With HSE06, we obtain for the (110) facet of Mn2TaSi in Fm-3m (8.2-Å-thick slab) a net magnetic moment μ of 0.8 μB/atom.
Calculations on the (110) facet of Ni5Fe in P4/mmm (10.4-Å-thick slab) with r²SCAN yield a net magnetic moment μ of 1.1 μB/atom.
Calculations on the (11-20) facet of CrAuTe2 in R-3m (3.9-Å-thick slab) with PBEsol yield a net magnetic moment μ of 0.8 μB/atom.
With rev-vdW-DF2, we obtain for β-H2CoO2 a net magnetic moment μ of 0.6 μB/atom.
Calculations on the (100) facet of Pd2PrSi2 in I4/mmm (4.1-Å-thick slab) with PBEsol+SOC (remark: not the ground state) yield a net magnetic moment μ of 0.5 μB/atom.
With PBEsol, we obtain for the (100) surface of Fe8Ir in I4/mmm (8.5 Å film) a net magnetic moment μ of 2.3 μB/atom.
Calculations on the (101) facet of Fe4RuZr5 in P4/mmm (6.2-Å-thick slab) with HSE06 yield a net magnetic moment μ of 0.6 μB/atom.
Calculations on FeSbO4 (ferric antimonate) in Cmmm with r²SCAN yield a net magnetic moment μ of 0.8 μB/atom.
With HSE06, we obtain for Ni2Pd2Pt2Fe4CoMn in Pm a net magnetic moment μ of 1.8 μB/atom.
With PBEsol, we obtain for a (100) film of YZrGe (about 8 Å thick (on the ordered crystal's own axes), with Tb for the outermost Y) a net magnetic moment μ of 1.1 μB/atom.
Calculations on KNaMnH6 in F-43m with vdW-DF-cx+SOC yield a net magnetic moment μ of 0.3 μB/atom.
Calculations on the (001) facet of Ti2TaO6 in P42/mnm (13.4-Å-thick slab) with r2SCAN+D3(BJ)-ATM yield a net magnetic moment μ of 0.1 μB/atom.
Calculations on Pt3Fe2Mo in P4/mmm with PBEsol yield a net magnetic moment μ of 1.1 μB/atom.
With PBEsol+SOC, we obtain for the (100) facet of PrTeCl in P4/nmm (6.6-Å-thick slab) a net magnetic moment μ of 0.7 μB/atom.
Calculations on the (110) facet of NiMoO4 (nickel(II) molybdate) in Cmcm (14.1-Å-thick slab) with HSE06 (remark: doubtful) yield a net magnetic moment μ of 0.3 μB/atom.
Calculations on HoB12 (holmium dodecaboride) in Fm-3m with PBEsol yield a net magnetic moment μ of 0.3 μB/atom.